First-principles data

harmonic transition-state theory on RPBE//rev-vdW-DF2 run on the reaction SiH2N(C(CH3)(NCH3))(CH3)* → SiHN(C(CH3)(NCH3))(CH3)* + H* on Ni/Si-terminated NiSi(111) (remark: the surface itself rearranges; the barrier may be too low, as DFT didn't follow the whole path) finished: log10 of the backward rate constant in s⁻¹ (300 °C, per site at unit coverages) = 7.0
r²SCAN run on a-InGaZnO (In:Ga:Zn = 3:1:2), In atom (bonded to 6 O; 3.51 Å from the defect) at an O vacancy holding two H (charge 0; as two H on metals; the missing O was bonded to 4 In; nearest metals In at 1.9 Å, In at 2.2 Å, In at 2.4 Å, In at 2.4 Å and Ga at 3.4 Å) (remark: not checked against measurements; a learned potential made the glass; with the core hole its sign may differ) finished: initial-state In 1s binding-energy shift (relative to its element's mean in the defect-free film) = 0.04 eV, initial-state In 1s binding-energy shift (relative to the same atom without the defect) = -0.05 eV
r²SCAN run on Mg interstitial in a-SiO₂, q = +2, average of the lowest-energy sites of the cells (remark: a learned potential made the glass) finished: Bader charge of Mg = 1.78 e, net spin moment = 0 μB
ωB97X-D3(BJ) run on gaseous BCl2(dmae)⁺, doublet, cation of: dichloro(2-dimethylaminoethoxy)borane finished: zero-point energy = 4.214 eV
r²SCAN with semicore states run on low-density amorphous structure of InGaZnO₄ at 5.24 grams per cubic centimetre, O atom (bonded to 1 In and 3 Zn at 1.93 to 2.21 Å), undefected host, quenched structure no. 1 (remark: such values missed their lab check; a learned potential made the glass) finished: quadrupole coupling C_Q of ¹⁷O = 1.98 MHz
DD-PBE0 on HSE06 geometries run on alpha-quartz SiO2 (space group P3221), C on O's site next to C on Si's site, charge -1, spin 1/2, about C1 symmetry, nucleus: O with 2 Si at 1.58 to 1.65 Å, 2.66 Å from the atom with the most spin (remark: this charge is never the stable one) finished: isotropic ¹⁷O hyperfine coupling a = -10.9 MHz, axial ¹⁷O hyperfine coupling b (A∥ = a + 2b) = -2.47 MHz, quadrupole coupling eQVzz/h of ¹⁷O = -5.99 MHz, net spin on the atom (in its Voronoi cell) = 0.015 electrons
ωB97M-V//ωB97X-D3(BJ) run on dipolar dissociation (DD) channel e⁻ + AlHF₂ → H⁻ + [AlF₂]⁺ + e⁻ (gas phase) (remark: not checked against measurements) finished: thermochemical threshold energy at 0 K = 11.51 eV
PBE0-D3(BJ) run on gas-phase reaction ZnMe(NiPr2) → ZnMe(NHiPr) + propene finished: magnitude of the transition state's imaginary frequency = 985 cm-1, C-H distance in the transition state (breaking bond) = 1.708 Å, N-C distance in the transition state (breaking bond) = 1.547 Å, N-H distance in the transition state (forming bond) = 1.148 Å